Simulation summary

DFT (r2SCAN) gives molybdenum interstitial at the 90° Shockley partial in silicon (space group Fd-3m) (Burgers vector 1/6⟨112⟩, line along ⟨110⟩, glide plane (111), core structure: glide set, with the single-period reconstruction, one defect per 15.4 Å of line) a shortest interatomic distance from Mo in the bulk crystal (charge state 0) of 2.44 Å, a Löwdin partial charge of Mo in the bulk for the 0 charge state of 0.10 e and a relaxation volume Ω_rel in the bulk for charge state 0 of 3.0 Å³. DFT (r2SCAN) predicts that molybdenum interstitial in amorphous Al2SiO5 (q = +1, ensemble mean over amorphous models, lowest-energy site in each) (remark: this method missed its lab check; a learned potential made the glass) has a nearest-neighbour distance from Mo of 2.19 Å.